cubic LaScGa2 [Fm-3m, no. 225] by HISS => computed energy gap 0.0 eV
triclinic InGa3Al4SbAs7 [P1, no. 1] by HSE06 => computed energy gap 1.2 eV
hexagonal Ta2Fe3Co(10-10) surface [P63/mmc, no. 194], 4.1 Å film by HSE03 => computed energy gap 0.0 eV
rhombohedral Ag2TeCl6 [R-3, no. 148], 2D sheet, 2 layers by HSE06+D3(BJ) => computed energy gap 3.5 eV
tetragonal Ti2Pd2GaBi(110) surface [I-42d, no. 122], 4.3 Å film by HSE06 => computed energy gap 0.2 eV
orthorhombic SrNiAl2(110) surface [Cmcm, no. 63], 7.7 Å film by HISS => computed energy gap 0.0 eV
orthorhombic ZrNiSi [Imm2, no. 44] by HSE06 => computed energy gap 0.0 eV
Sr2CaGa2Ge2 [Immm] by HSE06 => computed energy gap 0.0 eV
orthorhombic Sc3SiSe2(001) surface [Immm, no. 71], 11.5 Å film by PBEsol => computed energy gap 0.0 eV
tetragonal AgCu9(101) surface [P4/mmm, no. 123], 7.7 Å film by HSEsol => computed energy gap 0.0 eV
monoclinic Sc4Ir2CuAgAl8 [Cm, no. 8] by rMS-RPBEl => computed energy gap 0.0 eV
R-niobium pentoxide(010) surface [C2/m, no. 12], 7.6 Å film by r2SCAN => computed energy gap 3.0 eV [measured: Nb2O5 (phase not stated): band gap = 3.4 eV (n-type)]
monoclinic BaSrHfS4 [P21/m, no. 11] by HSE12s => computed energy gap 3.4 eV
CaAu2Si2 [I4/mmm], (100) surface, 6.5 Å film by HSE06 => computed energy gap 0.0 eV
rhombohedral CaHf3N [R-3m, no. 166] by AM05 => computed energy gap 0.0 eV
hexagonal LaAg3Zn2 [P63/mmc, no. 194] by r²SCAN+SOC => computed energy gap 0.0 eV
tetragonal V3Ga2(100) surface [P4/mbm, no. 127], 9.8 Å film by HSE06 => computed energy gap 0.0 eV
monoclinic Ti7Mn2(110) surface [C2/m, no. 12], 11.5 Å film by HSE06 => computed energy gap 0.0 eV
monoclinic Ag2Al(010) surface [P21/m, no. 11], 7.5 Å film by r2SCAN => computed energy gap 0.0 eV
L12 TiIr3 [Pm-3m], (311) surface, 3.5 Å film by r2SCAN => computed energy gap 0.0 eV
L12 TaRh3(111) surface, 4.4 Å film by HSE06 => computed energy gap 0.0 eV
monoclinic Ca2LaSbO6(001) surface [P21/c, no. 14], 8.2 Å film by HISS+SOC (remark: doubtful: the cells may differ in a second way, such as a distortion that only some of them made, so their differences needn't come from the stated change) => computed energy gap 5.2 eV
tetragonal AgCuAl2S4(100) surface [I-42m, no. 121], 13.3 Å film by HSE06 => computed energy gap 1.8 eV
monoclinic Bi2Te2O7 [C2/m, no. 12] by GW (G0W0@HSE06) => computed energy gap 4.2 eV
UIr3 [Pm-3m], (111) surface, 11.6 Å film by HSEsol => computed energy gap 0.0 eV [measured: bulk UIr3 (AuCu3 type, Pm-3m): band gap = 0 eV (a metal, no gap)]
IrPd5 [P-6m2], (11-20) surface, 4.1 Å film by vdW-DF3-opt2 => computed energy gap 0.0 eV
monoclinic YBiO4 [C2/c, no. 15] by r2SCAN => computed energy gap 1.2 eV
orthorhombic HgP2(100) surface [Pna21, no. 33], 19.6 Å film by LDA => computed energy gap 1.1 eV
Ru3OsTe4Se4 [C2/m] by B3PW91 (remark: doubtful) => computed energy gap 0.9 eV
rhombohedral CdHgS2(10-10) surface [R-3m, no. 166], 5.9 Å film by HSEsol => computed energy gap 1.0 eV
Ge2TeSe4S2 [Cm] by rev-vdW-DF2 => computed energy gap 0.0 eV
tetragonal TiNbSe [P4/nmm, no. 129] by HSE12+SOC => computed energy gap 0.0 eV